DFT results

Crystal	Symmetry	System	Theory	Remark	Work function [eV]
cubic MgAg$_2$Cu	Fm$\bar{3}$m, no. 225	(110) surface, 11.1 Å thin film	rev-vdW-DF2	-	4.5
rhombohedral Ti$_2$Mo$_3$	R$\bar{3}$m, no. 166	(11$\bar{2}$0) surface, 13.2 Å thin film	rVV10	-	4.8
Sn$_3$GeS$_4$Se$_4$	-	S-site As (site 3 of 4) in a sheet, on 1 of 12 sublattice sites	DFT-r2SCAN	-	6.3
tetragonal Nb$_2$Rh	I4/mcm, no. 140	(101) surface, 8.0 Å thin film	HISS	-	4.3
PtPd$_3$Ag$_2$	-	thin film exposing the (001) face, ≈8-Å-thick layer, indices in the ordered crystal's lattice basis	DFT-HSE06	-	4.8
monoclinic MoReS$_3$Se	Cm, no. 8	isolated sheet, 3-layer-thick film	optPBE-vdW	doubtful	4.4
Hf$_5$RuRh$_4$	-	thin film exposing the (110) face, thickness t ≈ 9 Å	DFT-r2SCAN	-	4.1
Mg2Sc6N	Fm-3m	(111) surface, 15.7 Å film	DFT-PBEsol	-	4.0
V5Al3	I-4m2	(100) surface, 9.2 Å film	optPBE-vdW	-	4.6
ZrTi$_3$Nb$_3$	-	thin film exposing the (001) face, film thickness ~15 Å, plane indexed on the ordered lattice, Ta replacing the outermost Zr atoms	OFR2	-	3.7
LaRh2SbAs	P4/nmm	(100) surface, 4.4 Å film	DFT (LDA)	-	4.1
monoclinic FeNiB$_2$	P2$_1$/m, no. 11	(010) surface, 9.0 Å thin film	DFT-r2SCAN	doubtful	5.2
hexagonal Sc$_6$IrSb$_2$	P$\bar{6}$2m, no. 189	(10$\bar{1}$0) surface, 6.6 Å thin film	DFT-r2SCAN	-	3.3
rhombohedral MgSc$_4$AgZn$_2$	R$\bar{3}$m, no. 166	(11$\bar{2}$0) surface, 7.2 Å thin film	DFT-r2SCAN	-	3.9
Y2Ni6B	-	(111) film, about 9 Å thick (on the ordered crystal's own axes)	SCAN+rVV10	-	3.8
orthorhombic Cu$_2$GeSSe$_2$	Imm2, no. 44	(100) surface, 11.7 Å thin film	mBEEF	-	5.5
hexagonal Nb$_4$ZnSnC$_2$	P$\bar{6}$m2, no. 187	(11$\bar{2}$0) surface, 7.9 Å thin film	DFT-HSE06	-	3.7
Fe$_2$Pd$_8$Au	-	thin film exposing the (001) face, ≈12-Å-thick layer, indices in the ordered crystal's lattice basis	HSE12s	-	4.6
cubic TiCu$_2$Ga	Fm$\bar{3}$m, no. 225	(110) surface, 6.3 Å thin film	DFT-HSE06	-	4.6
orthorhombic YAu	Cmcm, no. 63	(100) surface, 11.1 Å thin film	DFT-PBEsol	-	3.4
trigonal AuCu$_2$Sn$_3$	P$\bar{3}$m1, no. 164	(10$\bar{1}$0) surface, 3.6 Å thin film	DFT-HSE06	-	4.4
tetragonal BaRh$_2$GaAs	I4mm, no. 107	(100) surface, 8.4 Å thin film	HISS	-	3.9
MgScCu$_2$	-	thin film exposing the (10$\bar{1}$0) face, film thickness ~11 Å, plane indexed on the ordered lattice, Pd replacing the outermost Cu atoms	HISS+SOC	-	3.6
D024 ZrPt$_3$	-	(0001) surface, 16.2 Å thin film	SG4	-	4.9
monoclinic Ni$_7$Zn$_3$	C2/m, no. 12	(010) surface, 3.6 Å thin film	DFT-r2SCAN	doubtful	4.7
monoclinic Sr$_3$Rh$_4$Zn$_2$	C2/m, no. 12	(110) surface, 8.0 Å thin film	DFT-PBEsol	-	3.1
Hf3PtAl3Ge2	P-62m	(10-10) surface, 5.9 Å film	DFT-HSE06	-	3.5
In$_3$GaSe$_3$S	-	Ga-site Sn in a sheet, on 1 of 4 sublattice sites	DFT-HSE06	-	4.6
tetragonal Rh$_5$Pd	P4/mmm, no. 123	(110) surface, 5.7 Å thin film	DFT-r2SCAN	-	5.0
tetragonal IrRhCoAl$_3$	P4mm, no. 99	(110) surface, 8.3 Å thin film	DFT (LDA)	doubtful	5.2
CoPt2Ni2Si4	-	(11-20) film, about 8 Å thick, with Ru for the outermost Co	DFT-r2SCAN	-	4.9
TiMo$_4$S$_8$Se$_2$	-	neutral Ti on the Mo site (site 2 of 4) in a sheet, 30-site supercell	r2SCAN+SOC	doubtful	5.6